Sc2Se2S (Fddd) was studied in G0W0 with spin-orbit coupling, where its calculated energy gap equals 1.92 eV.